C30H32N2 in P-1; HSE06; calculated minimum direct band gap: 4.77 eV; calculated SOC-corrected band gap: 4.73 eV